Relaxed structures from a DFT study of an ordered monolayer of the alcohol C12H26O (R-OH → RO* + H*, R = dodecyl, H* on a surface anion) on bare rutile TiO2(110)

They can include metastable forms, forms that only their symmetry keeps from distorting, and reference structures, such as a clean host or a free molecule. Many lattices were held, and may come from another functional. Learned potentials proposed many of the starting structures, and made any amorphous part.

A slab (24 C, 56 H, 28 O and 12 Ti atoms), relaxed in rev-vdW-DF2 with the first 18 atoms held:
120
Lattice="4.7614 3.4867 0 -3.8299 5.23 0 0 0 48" pbc="T T F"
H -3.136 5.734 1
H -0.756 7.477 1
H -0.01 4.998 1.433
H 2.371 6.741 1.433
O -1.346 6.812 1.391
O 1.035 8.555 1.391
O -1.915 2.615 2.001
O 0.466 4.358 2.001
Ti 0 0 3.27
Ti 2.381 1.743 3.27
O 0.441 1.895 3.27
Ti -0.725 3.487 3.27
O 2.821 3.639 3.27
O -1.89 5.078 3.27
Ti 1.656 5.23 3.27
O 0.491 6.821 3.27
O -1.915 2.615 4.538
O 0.466 4.358 4.538
O -3.812 5.217 5.303
O -1.426 6.964 5.302
Ti -0.272 7.816 6.456
O 0.042 2.457 6.562
Ti -1.904 2.601 6.559
O 2.423 4.2 6.562
O -1.463 4.499 6.576
Ti -2.727 6.019 6.633
O 0.93 6.252 6.577
Ti 0.474 4.349 6.679
O -1.426 6.965 7.841
O -3.808 5.24 7.895
O -1.881 2.597 8.574
O 0.476 4.363 8.574
Ti -1.388 6.964 9.625
Ti -0.764 3.481 9.882
O 0.533 1.912 10.006
O 2.818 3.592 9.952
O -1.837 5.111 9.974
Ti 1.728 5.271 9.967
O 0.497 6.82 9.968
Ti 0.011 0.06 10.107
O -1.87 2.604 11.103
O 0.5 4.342 11.202
O 4.659 3.487 11.958
H 0.714 3.696 11.952
H 2.948 2.345 12.247
H 0.666 6.799 12.703
C 0.106 7.754 12.724
H 0.158 1.791 12.771
O 0.519 2.607 13.206
H -1.247 3.73 13.197
C -0.543 3.289 13.925
C 3.694 2.985 14.15
H 3.133 3.938 14.127
H 0.865 4.878 14.243
H -1.1 2.552 14.534
H -2.949 5.596 14.522
H 3.011 2.248 14.612
C 0.068 4.362 14.815
H -0.707 5.124 15.012
H 1.662 7.381 14.999
C 1.129 8.351 14.991
H 1.392 3.09 15.978
C 0.611 3.852 16.151
H -0.664 1.014 16.416
C 4.66 3.547 16.426
H 2.025 5.448 16.543
H -0.208 3.336 16.691
H -2.005 6.19 16.818
H 0.156 8.033 16.895
C 1.16 4.968 17.042
H 0.392 5.76 17.143
H -2.129 4.499 17.326
C -2.685 5.455 17.292
H 2.343 3.704 18.346
C 1.573 4.494 18.436
C 0.83 0.683 18.714
H 0.278 1.641 18.674
H -1.784 2.601 18.853
H 0.702 4.015 18.926
H -1.066 6.794 19.109
H -3.688 5.185 19.189
C 2.097 5.616 19.333
H 1.33 6.41 19.409
H -1.22 5.116 19.65
C -1.762 6.08 19.592
H 3.239 4.348 20.666
C 2.477 5.147 20.738
H 1.21 2.305 20.94
C 1.745 1.338 21.002
H -0.868 3.241 21.166
H 1.592 4.682 21.217
H -0.142 7.426 21.402
H -2.79 5.86 21.481
C -1.76 2.781 21.636
H -2.52 3.585 21.698
C -0.852 6.727 21.888
H -0.323 5.757 21.957
H -0.644 1.514 22.989
C -1.406 2.314 23.047
H 2.138 2.975 23.225
C 2.66 2.002 23.294
H 0.016 3.877 23.513
H 2.461 5.337 23.508
H 0.78 8.072 23.678
H -1.883 6.538 23.782
C -0.898 3.433 23.955
H -1.647 4.247 23.988
H 0.587 6.407 24.238
C 0.07 7.382 24.174
H 0.154 2.16 25.351
C -0.596 2.972 25.382
H 3.105 3.653 25.539
C 3.585 2.663 25.578
H -1.511 2.527 25.817
H 0.811 4.565 25.878
H -0.934 7.211 26.102
H 0.666 7.985 26.193
C -0.103 4.1 26.285
H -0.864 4.892 26.377
H 0.13 3.739 27.299

A slab (24 C, 56 H, 28 O and 12 Ti atoms), relaxed in rev-vdW-DF2 with the first 18 atoms held:
120
Lattice="4.7614 3.4867 0 -3.8299 5.23 0 0 0 48" pbc="T T F"
H -3.136 5.734 1
H -0.756 7.477 1
H -0.01 4.998 1.433
H 2.371 6.741 1.433
O -1.346 6.812 1.391
O 1.035 8.555 1.391
O -1.915 2.615 2.001
O 0.466 4.358 2.001
Ti 0 0 3.27
Ti 2.381 1.743 3.27
O 0.441 1.895 3.27
Ti -0.725 3.487 3.27
O 2.821 3.639 3.27
O -1.89 5.078 3.27
Ti 1.656 5.23 3.27
O 0.491 6.821 3.27
O -1.915 2.615 4.538
O 0.466 4.358 4.538
O 0.005 0.013 5.321
O 2.375 1.753 5.324
Ti 3.562 2.612 6.529
Ti 0.458 4.377 6.543
O -1.475 4.517 6.528
O 0.918 6.267 6.511
Ti 1.152 0.848 6.592
O 0.049 2.479 6.586
O 2.399 4.201 6.572
Ti 2.844 6.103 6.649
O 4.752 3.497 7.899
O -1.382 6.916 7.894
O 0.424 4.481 8.515
O 2.81 6.147 8.528
O 0.483 1.973 9.769
Ti -0.709 3.584 9.795
O 2.752 3.636 9.835
Ti -1.441 6.962 9.758
Ti 4.679 3.579 9.916
O -1.953 5.083 9.943
Ti 1.581 5.249 9.925
O 0.502 6.909 10.054
O 0.471 4.337 11.031
O -1.844 2.58 11.13
H -1.212 1.863 11.497
O -0.264 0.669 11.816
H 1.184 1.495 11.988
O -1.642 6.796 12.067
H -1.337 4.735 12.277
C -1.347 5.626 12.911
H 2.876 3.644 13.013
C 3.938 3.93 13.116
H 0.687 6.33 13.156
H 0.258 2.239 13.642
H -2.191 5.527 13.613
H 0.633 8.306 13.573
C -0.066 5.755 13.723
H -1.487 2.393 13.846
H 0.362 4.74 13.827
C -0.641 1.697 13.991
H -0.799 7.333 15.027
C -0.326 6.336 15.117
C -0.45 1.372 15.471
H 0.288 0.552 15.561
H -1.08 5.696 15.619
H 1.659 7.093 15.558
H 0.941 2.99 15.785
H 3.373 4.471 15.91
C 0.901 6.429 16.02
H 1.377 5.432 16.092
C 0.056 2.556 16.293
H -0.707 3.358 16.32
C 0.564 6.931 17.427
H 0.036 7.901 17.354
H 1.199 1.342 17.659
C 0.445 2.152 17.713
H -2.262 4.303 17.867
H -0.156 6.231 17.895
H 1.878 3.736 18.049
H -0.435 1.713 18.225
C 1.78 7.089 18.338
H 2.308 6.119 18.416
C 1 3.293 18.56
H 0.248 4.101 18.634
C 1.437 7.591 19.74
H 0.901 8.556 19.663
H 2.167 2.044 19.883
C 1.403 2.841 19.962
H -1.395 4.985 20.163
H 0.728 6.886 20.217
H 2.819 4.428 20.363
H 0.528 2.375 20.457
C -2.101 4.276 20.639
H -1.561 3.312 20.712
C 1.935 3.966 20.846
H 1.174 4.766 20.92
C -2.438 4.771 22.045
H -2.975 5.737 21.974
H 3.082 2.703 22.173
C 2.312 3.493 22.248
H -0.504 5.645 22.468
H 1.617 7.55 22.521
H -1.064 1.607 22.694
H 1.429 3.014 22.716
C -1.214 4.94 22.945
H -0.678 3.974 23.021
C 2.817 4.609 23.161
H 2.043 5.396 23.241
C -1.556 5.443 24.347
H -2.086 6.409 24.262
H 3.983 3.35 24.466
C 3.195 4.118 24.558
H -2.27 4.744 24.82
H 0.396 6.304 24.797
H -0.218 2.272 25.049
H 2.325 3.608 25.012
C -0.332 5.608 25.246
H 0.181 4.645 25.399
C -1.087 1.749 25.482
H 2.882 5.986 25.642
H -0.605 6.005 26.237
H -0.786 1.362 26.468

A slab (24 C, 56 H, 28 O and 12 Ti atoms), relaxed in rev-vdW-DF2 with the first 18 atoms held:
120
Lattice="-6.2106 3.4867 0 -4.7614 -3.4867 0 0 0 48" pbc="T T F"
H -10.278 0.504 1
H -7.898 2.247 1
H -7.152 -0.232 1.433
H -4.771 1.511 1.433
O -8.488 1.582 1.391
O -6.107 3.325 1.391
O -6.676 -0.872 2.001
O -4.296 0.872 2.001
Ti -2.381 -1.743 3.27
O -4.321 -1.591 3.27
O -9.032 -0.152 3.27
Ti -5.486 0 3.27
Ti 0 0 3.27
O -1.94 0.152 3.27
O -6.651 1.591 3.27
Ti -3.105 1.743 3.27
O -6.676 -0.872 4.538
O -4.296 0.872 4.538
O -8.568 1.738 5.295
O -6.191 3.472 5.3
Ti -7.409 2.581 6.456
O -4.722 -1.03 6.567
Ti -6.683 -0.87 6.554
O -8.593 -0.727 6.568
O -2.341 0.714 6.562
Ti -9.874 0.793 6.636
O -6.223 1.009 6.571
Ti -4.27 0.85 6.665
O -8.564 1.73 7.829
O -10.947 0 7.884
O -6.667 -0.889 8.577
O -4.276 0.875 8.581
Ti -8.55 1.745 9.619
Ti -5.469 -0.051 9.798
O -4.246 -1.57 9.912
Ti -7.786 -1.701 10.02
O -8.975 -0.116 9.978
O -1.952 0.111 9.952
O -6.653 1.578 9.957
Ti -10.945 -0.009 10.139
O -6.609 -0.882 11.129
O -4.295 0.875 11.202
O -4.745 -3.399 11.911
H -4.801 1.094 12.035
H -6.471 0.076 12.538
O -6.145 0.814 13.13
C -4.784 -3.05 13.264
H -4.458 -1.992 13.366
H -1.795 -0.737 13.487
H -2.102 1.007 13.48
H -10.261 -0.195 13.804
C -1.417 0.23 13.863
C -6.121 0.411 14.499
H -7.937 -0.759 14.605
H -5.474 -0.476 14.641
H -8.171 0.987 14.756
H -5.646 1.243 15.049
C -7.514 0.156 15.063
C -1.381 0.219 15.393
H -3.208 -0.915 15.633
H -3.427 0.827 15.744
H -6.904 2.91 15.734
H -5.704 -2.322 15.77
C -2.75 0.007 16.041
C -7.504 0.037 16.586
H -4.582 2.401 16.789
H -6.841 -0.79 16.897
H -9.554 0.661 16.879
H -7.051 0.954 17.013
C -8.889 -0.163 17.197
C -2.7 -0.086 17.568
H -4.528 -1.221 17.813
H -2.025 -0.909 17.865
H -4.749 0.523 17.913
H -2.24 0.833 17.979
C -4.07 -0.296 18.214
C -8.864 -0.242 18.722
H -4.705 -3.117 19.039
H -8.19 -1.061 19.036
H -5.931 2.112 18.952
H -8.409 0.684 19.127
C -5.479 3.04 19.352
C -4.022 -0.378 19.741
H -5.843 -1.523 19.996
H -3.341 -1.194 20.045
H -6.075 0.221 20.078
H -3.569 0.549 20.143
C -5.391 -0.59 20.388
C -5.434 2.966 20.878
H -7.247 1.812 21.143
H -1.278 0.068 21.225
H -4.747 2.156 21.184
H -9.746 0.41 21.274
C -6.799 2.747 21.531
C -5.337 -0.657 21.914
H -7.147 -1.814 22.185
H -4.647 -1.463 22.223
H -7.393 -0.072 22.265
H -4.891 0.279 22.304
C -6.7 -0.877 22.57
C -6.726 2.683 23.057
H -4.828 -3.352 23.437
H -2.571 -0.237 23.43
H -8.517 1.51 23.376
H -6.027 1.882 23.355
C -1.865 -1.028 23.74
C -6.632 -0.94 24.096
H -5.929 -1.737 24.395
H -3.673 1.36 24.407
H -8.702 -0.378 24.489
H -6.193 0 24.479
C -7.992 -1.177 24.749
C -1.776 -1.063 25.268
H -3.556 -2.274 25.644
H -1.35 -0.108 25.628
H -7.267 1.642 25.573
H -3.848 -0.523 25.702
H -7.918 -1.219 25.848
C -3.12 -1.31 25.954
H -3.015 -1.331 27.05

A slab (24 C, 58 H, 41 O and 18 Ti atoms), relaxed in rev-vdW-DF2 with the first 27 atoms held:
141
Lattice="-8.5913 1.7433 0 1.4492 -6.9734 0 0 0 48" pbc="T T F"
H -6.449 -4.726 1
H -4.068 -2.983 1
H -1.687 -1.239 1
H -3.322 -5.462 1.433
H -0.941 -3.719 1.433
O -4.658 -3.648 1.391
O -2.277 -1.905 1.391
H -7.152 -0.232 1.433
O -8.488 1.582 1.391
O -0.466 -4.358 2.001
O -6.676 -0.872 2.001
O -4.296 0.872 2.001
O -5.202 -5.382 3.27
Ti -1.656 -5.23 3.27
O -2.821 -3.639 3.27
Ti -4.761 -3.487 3.27
Ti 0.725 -3.487 3.27
O -6.701 -3.335 3.27
O -0.441 -1.895 3.27
Ti -2.381 -1.743 3.27
O -4.321 -1.591 3.27
Ti -5.486 0 3.27
Ti 0 0 3.27
O -1.94 0.152 3.27
O -0.466 -4.358 4.538
O -6.676 -0.872 4.538
O -4.296 0.872 4.538
O -7.119 -5.231 5.295
O -4.727 -3.48 5.322
O -2.39 -1.762 5.308
Ti -1.201 -0.883 6.403
Ti -5.885 -4.322 6.532
O -0.888 -6.262 6.563
Ti -0.455 -4.36 6.618
O -2.386 -4.198 6.575
O -7.106 -2.779 6.556
O -0.017 -2.465 6.552
O -4.722 -1.033 6.591
Ti -6.674 -0.87 6.607
O -6.236 1.012 6.553
Ti -3.593 -2.652 6.658
Ti -4.286 0.863 6.68
O -8.577 1.723 7.83
O -4.764 -3.516 7.88
O -2.333 -1.737 7.877
O -2.854 -6.066 8.556
O -0.445 -4.352 8.566
O -6.698 -0.873 8.56
Ti -8.578 1.737 9.605
Ti -2.401 -1.701 9.731
O -4.311 -1.596 9.826
Ti -1.594 -5.151 9.902
Ti -5.555 -0.058 9.879
O -1.892 0.163 9.913
O -5.213 -5.393 9.975
O -2.803 -3.611 9.953
O -6.7 -3.397 10.003
O -0.449 -1.851 10.029
Ti -7.866 -1.739 10.046
Ti -4.757 -3.508 10.089
O -0.471 -4.372 11.131
O -6.623 -0.894 11.12
O -4.237 0.8 11.174
H -3.749 0.106 11.686
O -4.667 -3.396 11.946
O -2.781 -1.484 11.956
H -3.466 -2.201 12.157
H -0.762 -1.398 12.378
H -6.616 -3.513 12.625
H -7.03 1.132 12.685
C -1.703 -1.505 12.939
C -5.588 -3.697 12.996
H -1.821 -3.63 12.981
C -5.457 -5.128 13.52
H -3.308 -5.352 13.562
H -1.825 -0.624 13.596
C -1.716 -2.807 13.709
H -5.398 -2.976 13.814
H 0.43 -2.977 13.821
H -5.749 -0.617 14.132
H -6.314 -5.288 14.205
C -4.154 -5.435 14.265
H -0.578 -5.173 14.446
H -2.596 -2.838 14.378
C -0.436 -3.029 14.508
C -5.604 0.151 14.918
H -3.994 -4.669 15.05
H -3.458 -0.14 15.041
C -0.45 -4.382 15.211
H -0.298 -2.22 15.252
H -6.899 -2.845 15.365
H -6.48 0.067 15.591
H -4.553 -2.316 15.741
C -4.334 -0.159 15.718
H -1.338 -4.448 15.869
H -0.837 0.16 15.943
C 0.808 -4.662 16.023
C -4.374 -1.496 16.463
H -4.159 0.654 16.451
H -2.229 -1.787 16.58
C 0.789 -6.026 16.704
H -5.661 -4.581 16.761
H -7.652 -2.128 16.789
H -5.245 -1.507 17.147
H -3.313 -3.957 17.268
C -3.102 -1.801 17.26
H -0.074 -6.08 17.394
C -6.516 -4.597 17.464
H -8.212 0.229 17.46
C -3.143 -3.141 17.999
H -2.925 -0.987 17.989
H -1 -3.411 18.121
H -6.318 -3.789 18.195
H -5.867 0.708 18.233
C -8.004 1.035 18.191
H -4.017 -3.16 18.677
H -2.096 -5.593 18.8
C -1.874 -3.439 18.8
H -0.264 -0.717 18.898
C -6.715 0.711 18.944
H -6.997 -1.432 18.962
C -1.899 -4.783 19.53
H -1.708 -2.629 19.537
H 0.241 -5.063 19.567
H -5.051 -5.452 19.667
H -4.635 -0.973 19.698
C -6.765 -0.625 19.683
H -2.75 -4.803 20.238
C -0.602 -5.086 20.281
H -2.251 -0.288 20.311
C -5.472 -0.966 20.421
H -7.608 -0.613 20.401
H -5.75 -3.133 20.459
C -0.612 -6.429 21.011
H -0.404 -4.275 21.005
H -5.24 -0.16 21.141
C -5.528 -2.306 21.155
H 0.352 -6.624 21.509
H -4.572 -2.536 21.653
H -2.85 0.512 21.78
H -6.318 -2.306 21.925

A slab (24 C, 58 H, 41 O and 18 Ti atoms), relaxed in rev-vdW-DF2 with the first 27 atoms held:
141
Lattice="7.142 5.2301 0 -3.8299 5.23 0 0 0 48" pbc="T T F"
H -3.136 5.734 1
H -0.756 7.477 1
H 1.625 9.221 1
H -0.01 4.998 1.433
H 2.371 6.741 1.433
O -1.346 6.812 1.391
H 4.751 8.485 1.433
O 1.035 8.555 1.391
O 3.415 10.299 1.391
O -1.915 2.615 2.001
O 0.466 4.358 2.001
O 2.846 6.102 2.001
Ti 0 0 3.27
Ti 2.381 1.743 3.27
O 0.441 1.895 3.27
Ti -0.725 3.487 3.27
Ti 4.761 3.487 3.27
O 2.821 3.639 3.27
O -1.89 5.078 3.27
Ti 1.656 5.23 3.27
O 5.202 5.382 3.27
O 0.491 6.821 3.27
Ti 4.037 6.973 3.27
O 2.871 8.565 3.27
O -1.915 2.615 4.538
O 0.466 4.358 4.538
O 2.846 6.102 4.538
O -3.789 5.247 5.311
O -1.453 6.96 5.323
O 0.935 8.707 5.296
Ti 2.156 9.601 6.41
Ti -0.293 7.808 6.527
O 3.287 7.997 6.544
O 0.042 2.459 6.589
O 2.424 4.203 6.566
Ti 0.477 4.361 6.606
O -1.464 4.514 6.575
O 4.798 5.937 6.557
Ti 2.861 6.103 6.623
O 0.922 6.256 6.552
Ti -1.909 2.614 6.681
Ti -2.593 6.125 6.652
O 0.964 8.709 7.831
O -1.406 6.975 7.882
O 3.295 10.434 7.88
O 0.479 4.395 8.554
O 2.856 6.129 8.569
O 5.191 7.859 8.554
Ti 0.944 8.713 9.609
Ti -0.023 0.038 9.743
O 0.442 1.9 9.817
Ti -0.671 3.585 9.867
O -1.94 5.062 9.931
Ti 3.96 6.949 9.927
Ti 2.379 1.773 10.022
O 2.884 3.652 9.955
Ti 1.663 5.238 10.043
O 5.186 5.348 9.952
O 0.508 6.873 9.996
O 2.859 8.594 10.02
O 0.46 4.338 11.105
O 2.869 6.11 11.14
O -1.829 2.552 11.18
H -1.261 1.891 11.651
O 2.265 1.722 11.884
O -0.074 0.474 11.987
H 0.823 0.894 12.189
H 2.741 8.231 12.519
H 0.339 7.324 12.591
H 2.938 3.361 12.94
C -0.717 7.496 12.888
H 5.383 5.115 13.001
C 6.477 5.061 13.151
H 4.2 8.808 13.315
H -1.14 4.824 13.401
C 3.098 8.856 13.353
H 6.727 5.683 14.031
H 2.443 6.236 14.022
H 0.419 5.202 14.114
C -1.006 6.829 14.223
C -0.669 5.339 14.259
H 1.752 1.75 14.461
C 2.589 8.294 14.679
H -1.265 2.664 14.84
H 3.993 6.649 14.755
H 1.494 8.445 14.753
C 2.901 6.806 14.853
H -0.442 7.36 15.012
H 3.028 8.862 15.522
H 0.3 3.057 15.564
H 2.21 4.199 15.58
C -1.111 4.694 15.571
C -0.79 3.206 15.681
H -2.203 4.838 15.696
C 2.43 6.257 16.199
H 3.791 4.576 16.275
H 5.707 5.788 16.33
H 1.342 6.441 16.309
C 2.706 4.767 16.39
H -0.642 5.228 16.421
H 0.148 0.946 17.017
C -1.244 2.602 17.01
H 2.914 6.826 17.015
H 4.809 7.996 17.13
H 2.009 2.168 17.164
C 6.203 6.343 17.15
C 2.242 4.239 17.749
H -0.764 3.154 17.842
H -0.232 7.785 17.831
H 1.739 8.944 17.813
H 1.158 4.432 17.865
C 2.515 2.75 17.957
C 5.766 5.756 18.492
H 3.332 9.336 18.466
H 2.737 4.814 18.554
H 4.679 5.916 18.624
C 2.248 9.497 18.626
H -1.959 5.392 18.737
C 2.065 2.234 19.324
H 6.256 6.312 19.314
H 1.593 6.872 19.272
H 0.98 2.415 19.443
H -0.382 5.802 19.418
C -1.469 5.98 19.536
H 3.222 7.237 19.842
C 1.848 8.896 19.973
H 2.558 2.825 20.122
H 4.598 3.835 20.147
C 2.152 7.401 20.066
H -2.027 3.353 20.31
H 2.374 9.43 20.788
C -1.918 5.451 20.898
H -3.008 5.604 21.005
H -0.484 3.817 21.061
C -1.575 3.976 21.1
H 2.016 5.706 21.444
C 1.82 6.791 21.426
H -1.449 6.055 21.697
H 0.758 6.944 21.682
H -1.935 3.599 22.071
H 2.423 7.254 22.225

A slab (24 C, 58 H, 41 O and 18 Ti atoms), relaxed in rev-vdW-DF2 with the first 27 atoms held:
141
Lattice="7.142 5.2301 0 -3.8299 5.23 0 0 0 48" pbc="T T F"
H -3.136 5.734 1
H -0.756 7.477 1
H 1.625 9.221 1
H -0.01 4.998 1.433
H 2.371 6.741 1.433
O -1.346 6.812 1.391
H 4.751 8.485 1.433
O 1.035 8.555 1.391
O 3.415 10.299 1.391
O -1.915 2.615 2.001
O 0.466 4.358 2.001
O 2.846 6.102 2.001
Ti 0 0 3.27
Ti 2.381 1.743 3.27
O 0.441 1.895 3.27
Ti -0.725 3.487 3.27
Ti 4.761 3.487 3.27
O 2.821 3.639 3.27
O -1.89 5.078 3.27
Ti 1.656 5.23 3.27
O 5.202 5.382 3.27
O 0.491 6.821 3.27
Ti 4.037 6.973 3.27
O 2.871 8.565 3.27
O -1.915 2.615 4.538
O 0.466 4.358 4.538
O 2.846 6.102 4.538
O -3.766 5.219 5.305
O -1.437 6.924 5.31
O 0.97 8.682 5.284
Ti 2.208 9.602 6.447
O 0.05 2.444 6.54
O 2.428 4.191 6.505
O 4.808 5.933 6.503
Ti -0.283 7.779 6.463
Ti -1.885 2.583 6.579
Ti 0.499 4.333 6.575
O -1.446 4.483 6.607
Ti 2.879 6.072 6.598
O 0.94 6.235 6.59
O 3.31 7.971 6.59
Ti -2.603 6.08 6.76
O 4.745 3.531 7.8
O 7.117 5.213 7.874
O -1.406 7.001 7.878
O 0.56 4.276 8.552
O 2.932 5.999 8.565
O 5.295 7.734 8.555
Ti 0.971 8.688 9.561
Ti -0.639 3.387 9.709
O -1.829 5.024 9.761
O 0.595 6.819 9.835
O 2.861 8.468 9.811
Ti 1.769 5.21 9.936
O 0.491 1.856 9.983
O 2.883 3.584 10.018
Ti -3.747 5.137 9.992
O 5.257 5.312 10.042
Ti 4.041 6.871 9.952
Ti -1.358 6.896 10.057
O 2.866 6.086 11.119
O -1.932 2.695 11.164
O 0.414 4.395 11.161
H -2.402 3.439 11.632
H -0.155 5.063 11.628
O 3.557 10.095 11.816
O -1.149 6.647 11.863
H 3.399 4.011 12.464
H 5.467 4.894 12.582
C 2.659 9.81 12.878
H 0.542 7.017 12.991
C -0.559 7.165 13.049
H 2.646 8.71 13.043
H 0.169 2.011 13.24
H 1.85 3.542 13.15
C 2.94 3.405 13.263
H -0.931 6.556 13.897
H 5.674 7.055 13.869
H 3.711 5.962 13.978
C -0.407 1.595 14.086
C 6.92 5.309 14.144
H -2.99 5.066 14.338
C 3.402 3.918 14.624
H 2.101 5.646 14.619
H 0.281 4.275 14.656
H 4.477 3.693 14.767
C 3.174 5.423 14.781
H 6.345 4.897 14.993
H -1.336 3.95 15.291
C 0.004 2.256 15.401
H 2.873 3.378 15.431
C -0.26 3.759 15.473
H 3.937 7.995 15.513
H 1.081 2.068 15.583
C 3.601 5.957 16.147
H 0.423 6.395 16.145
H 2.314 7.694 16.143
H -0.528 1.763 16.238
H 4.671 5.724 16.315
C 3.384 7.459 16.308
C 0.14 4.358 16.823
H -1.196 6.06 16.769
H 3.05 5.419 16.941
C -0.121 5.858 16.946
H 1.214 4.16 17.003
H -3.016 4.813 17.068
H 4.394 3.238 17.636
H -0.402 3.827 17.63
C 3.812 7.99 17.677
H 2.505 9.713 17.686
H 4.885 7.765 17.836
C 3.577 9.489 17.852
H 2.772 2.897 18.242
C 0.281 6.432 18.305
C 0.015 7.931 18.432
H 1.356 6.235 18.479
H 3.268 7.442 18.469
H 0.933 1.614 18.618
H 4.541 5.308 19.109
H -0.259 5.892 19.106
C -3.15 4.783 19.226
H -0.67 1.244 19.261
C 0.41 1.046 19.411
H -2.073 4.581 19.384
H 2.892 4.976 19.638
C 4.225 3.286 19.793
C 3.953 4.788 19.886
H 1.466 8.321 19.993
H 3.461 9.444 20.014
H 0.992 3.67 20.17
H 3.667 2.761 20.59
C 0.831 1.581 20.779
H 1.915 1.409 20.917
H -0.576 3.242 20.891
C 0.511 3.064 20.957
C 4.266 5.383 21.257
H 4.091 6.471 21.276
H 5.318 5.208 21.537
H 0.329 0.995 21.571
H 0.855 3.446 21.931
H 3.635 4.928 22.039

A slab (12 C, 30 H, 27 O and 12 Ti atoms), relaxed in rev-vdW-DF2 with the first 18 atoms held:
81
Lattice="-6.2106 3.4867 0 -4.7614 -3.4867 0 0 0 48" pbc="T T F"
H -10.278 0.504 1
H -7.898 2.247 1
H -7.152 -0.232 1.433
H -4.771 1.511 1.433
O -8.488 1.582 1.391
O -6.107 3.325 1.391
O -6.676 -0.872 2.001
O -4.296 0.872 2.001
Ti -2.381 -1.743 3.27
O -4.321 -1.591 3.27
O -9.032 -0.152 3.27
Ti -5.486 0 3.27
Ti 0 0 3.27
O -1.94 0.152 3.27
O -6.651 1.591 3.27
Ti -3.105 1.743 3.27
O -6.676 -0.872 4.538
O -4.296 0.872 4.538
O -10.935 -0.014 5.303
O -8.563 1.723 5.301
Ti -6.663 -0.869 6.54
O -2.333 0.709 6.549
Ti -9.723 0.882 6.458
O -4.721 -1.041 6.552
O -8.591 -0.73 6.59
O -6.221 1.003 6.592
Ti -7.264 2.684 6.634
Ti -4.256 0.841 6.692
O -2.374 -1.726 7.842
O -6.198 3.473 7.893
O -6.651 -0.929 8.57
O -4.246 0.81 8.582
Ti -8.58 1.718 9.623
Ti -7.776 -1.759 9.932
O -8.975 -0.144 9.922
Ti -5.515 -0.098 9.901
O -6.672 1.548 9.932
O -4.272 -1.623 9.978
O -1.947 0.074 10.064
Ti -6.162 3.421 10.149
O -6.648 -0.906 11.103
O -4.351 0.92 11.209
H -4.877 1.543 11.761
O -5.902 3.307 11.96
H -3.307 -1.192 12.123
H -8.7 -0.03 12.611
C -9.715 0.295 12.925
C -3.549 -1.679 13.081
H -2.332 0.798 13.216
H -4.587 -1.374 13.305
H -9.946 -0.204 13.886
H -7.767 2.025 13.914
C -2.59 -1.138 14.142
C -2.644 0.392 14.196
H -3.698 0.708 14.338
H -6.383 -0.524 14.367
H -2.84 -1.56 15.135
H -5.49 -2.767 15.151
C -6.548 -2.476 15.297
C -6.652 -0.951 15.355
H -7.708 -0.664 15.528
H -5.558 1.628 15.551
H -4.719 -0.625 16.27
H -2.079 0.59 16.28
C -5.773 -0.332 16.441
C -5.866 1.192 16.523
H -9.568 0.266 16.749
H -6.923 1.49 16.664
H -6.048 -0.768 17.422
H -3.958 1.487 17.499
C -5.013 1.791 17.642
C -9.853 -0.171 17.727
H -4.692 -3.35 17.899
H -2.541 -1.08 17.927
H -7.916 0.115 18.64
H -5.326 1.355 18.611
C -8.963 0.426 18.818
C -2.832 -1.536 18.889
H -3.858 -1.201 19.112
H -2.166 -1.128 19.666
H -9.247 -0.008 19.795

A slab (12 C, 30 H, 27 O and 12 Ti atoms), relaxed in rev-vdW-DF2 with the first 18 atoms held:
81
Lattice="4.7614 3.4867 0 -3.8299 5.23 0 0 0 48" pbc="T T F"
H -3.136 5.734 1
H -0.756 7.477 1
H -0.01 4.998 1.433
H 2.371 6.741 1.433
O -1.346 6.812 1.391
O 1.035 8.555 1.391
O -1.915 2.615 2.001
O 0.466 4.358 2.001
Ti 0 0 3.27
Ti 2.381 1.743 3.27
O 0.441 1.895 3.27
Ti -0.725 3.487 3.27
O 2.821 3.639 3.27
O -1.89 5.078 3.27
Ti 1.656 5.23 3.27
O 0.491 6.821 3.27
O -1.915 2.615 4.538
O 0.466 4.358 4.538
O -3.822 5.222 5.306
O -1.433 6.975 5.304
Ti 0.465 4.358 6.536
Ti -0.278 7.823 6.464
O 0.046 2.47 6.576
O 2.41 4.2 6.584
O -1.458 4.51 6.56
Ti -2.735 6.024 6.634
O 0.919 6.251 6.568
Ti -1.909 2.612 6.701
O -3.81 5.24 7.891
O -1.419 6.939 7.851
O -1.904 2.651 8.588
O 0.455 4.395 8.569
Ti -1.43 6.986 9.633
O 0.509 1.929 9.943
Ti -0.66 3.573 9.94
O 2.794 3.607 9.896
Ti 1.605 5.227 9.897
O 0.508 6.851 9.976
Ti -0.013 0.046 10.135
O -1.877 5.115 10.054
O 0.508 4.364 11.102
O -1.841 2.552 11.218
H -1.315 1.91 11.752
O 4.464 3.663 11.947
H -0.751 6.468 12.033
H 2.523 3.583 12.673
C 3.528 3.175 12.915
C -0.356 6.886 12.975
H 0.673 6.493 13.052
H -1.688 4.465 13.161
H 3.832 3.586 13.897
H 1.576 1.511 14.017
H -0.215 4.436 14.137
C -1.255 4.819 14.115
C -1.221 6.35 14.115
H 2.333 5.799 14.349
H -0.837 6.718 15.085
C -2.036 4.225 15.286
H -3.085 4.582 15.251
C 2.735 6.183 15.307
H -0.977 2.342 15.362
H 1.512 3.67 15.572
H -1.621 4.604 16.24
H 0.891 5.951 16.413
H 2.989 3.703 16.547
C 1.942 4.066 16.512
C 1.938 5.593 16.47
H 0.752 1.572 16.799
H 2.339 5.986 17.423
C 1.16 1.967 17.75
C 1.169 3.494 17.702
H 0.125 3.864 17.667
H -1.627 6.825 17.81
H 0.859 8.168 18.025
H 1.601 3.889 18.642
C 0.353 1.397 18.918
H -0.686 1.769 18.853
C -3.48 5.099 18.953
H -2.455 4.703 19.055
H 0.687 8.198 19.796
H 0.76 1.792 19.867
